Computed values

formula	symmetry	case	method	remark	result	observed
Bi₂CuFeO₆	R3	-	DFT-HSE06	not the ground state; doubtful	calculated largest energy gap near the Fermi level 1.166 eV; calculated HOMO-LUMO gap 1.166 eV; largest on-site spin moment 4.018 μ_B	-
HfAg₂Cl₆	-	neutral vacant Ag site in a sheet, periodic cell with 36 atoms	DFT-PBEsol	-	calculated largest energy gap near the Fermi level 2.550 eV; calculated HOMO-LUMO gap 0.000 eV	-
Cd₅MgS₂Te₄	P1	Hg-on-Cd substitution (site 4 of 5), substitution level 1/10	DFT-HSE06	-	calculated largest energy gap near the Fermi level 1.113 eV; calculated HOMO-LUMO gap 1.113 eV	-
AlGaIn₂As₄	I-42m	-	DFT-HSE06	-	calculated largest energy gap near the Fermi level 1.176 eV; calculated HOMO-LUMO gap 1.176 eV	-
Mn₂CaI₆	P-31m	Te-on-I substitution, substitution level 1/18	r²SCAN+rVV10	-	calculated largest energy gap near the Fermi level 1.626 eV; calculated HOMO-LUMO gap 0.000 eV	-
Hf16AgAu15In16	I-43m	-	MS-B86bl	-	calculated largest energy gap near the Fermi level 0.375 eV; calculated HOMO-LUMO gap 0.375 eV	-
ReW₂NbSe₈	Imm2	neutral W-on-Se antisite (site 1 of 4), periodic cell with 24 atoms	DFT-HSE06	-	calculated largest energy gap near the Fermi level 0.661 eV	-
ThRb₂Cl₂I₄	C2/m	-	DFT-r2SCAN	-	calculated largest energy gap near the Fermi level 3.696 eV; calculated HOMO-LUMO gap 3.696 eV	-
Al₂InSc₃N₆	Pmmm	-	vdW-DF2	-	calculated largest energy gap near the Fermi level 0.847 eV; calculated HOMO-LUMO gap 0.847 eV	-
IrKCs₂H₆	Fm-3m	neutral K-on-Cs antisite, periodic cell with 40 atoms	RS-DDH	-	calculated largest energy gap near the Fermi level 4.889 eV; calculated HOMO-LUMO gap 4.889 eV	-
SiO₂	P6₃22	Cu-on-Si substitution, substitution level 1/12	DFT-PBEsol	-	calculated largest energy gap near the Fermi level 4.598 eV; calculated HOMO-LUMO gap 0.431 eV	undoped SiO2 (phase not stated): band gap 9.0 eV (indirect)
perovskite VKF₃	-	Ba-on-K substitution, substitution level 1/8	DFT-PBEsol	not the ground state	calculated largest energy gap near the Fermi level 0.303 eV; calculated HOMO-LUMO gap 0.000 eV	-
ilmenite-type TiNiO₃	-	W-on-Ti substitution, substitution level 1/8	AM05	not the ground state	calculated largest energy gap near the Fermi level 0.244 eV; calculated HOMO-LUMO gap 0.000 eV	-
Mo₄SSe₅Te₂	P3m1	neutral vacant Te site (site 2 of 2), periodic cell with 36 atoms	HSEsol	-	calculated largest energy gap near the Fermi level 0.231 eV; calculated HOMO-LUMO gap 0.231 eV	-
K2P3	Fddd	-	DD-r²SCANH	-	calculated largest energy gap near the Fermi level 2.386 eV; calculated HOMO-LUMO gap 2.386 eV	-
Cd₃Pb₃S₅Se	P1	-	DD-RSH-CAM	-	calculated largest energy gap near the Fermi level 1.621 eV; calculated HOMO-LUMO gap 1.621 eV	-
AlAgSSe	I2₁2₁2₁	P-on-Se substitution, substitution level 1/8	DFT-HSE06	-	calculated largest energy gap near the Fermi level 1.611 eV; calculated HOMO-LUMO gap 0.829 eV; net spin magnetization integrated over the cell 1 μ_B; largest on-site spin moment 0.330 μ_B	-
InAlPAs	I212121	-	r²SCAN+D3(BJ)-ATM	-	calculated largest energy gap near the Fermi level 1.732 eV; calculated HOMO-LUMO gap 1.732 eV	-
In6GaP4As3	Cm	-	DFT-HSE06	-	calculated largest energy gap near the Fermi level 0.982 eV; calculated HOMO-LUMO gap 0.982 eV	-
Cr2TiO4	Fddd	neutral Cr vacancy, 28-atom cell	HISS	-	calculated largest energy gap near the Fermi level 2.883 eV; calculated HOMO-LUMO gap 2.883 eV; net spin magnetization integrated over the cell 2 μ_B; largest on-site spin moment 3.237 μ_B	-
MgP4	P-1	-	DSH	-	calculated largest energy gap near the Fermi level 1.253 eV; calculated HOMO-LUMO gap 1.253 eV	-
Cu₃KRb₂As₂	R-3m	neutral Rb interstitial, periodic cell with 32 atoms	DFT-HSE06	-	calculated largest energy gap near the Fermi level 1.954 eV; calculated HOMO-LUMO gap 0.000 eV	-
CoPtF6	R-3	Ga substituting for Co, 1 in 4	DFT-HSE06	doubtful: the moment doesn't fit the electron count, so bands are partly filled on this k-mesh	calculated largest energy gap near the Fermi level 1.781 eV; calculated HOMO-LUMO gap 0.000 eV; net spin magnetization integrated over the cell 9 μ_B; largest on-site spin moment 2.772 μ_B	-
breyite (CaSiO₃)	P-1	Pb-on-Si substitution (site 2 of 3), substitution level 1/6	DFT-HSE06	-	calculated largest energy gap near the Fermi level 4.247 eV; calculated HOMO-LUMO gap 4.247 eV	-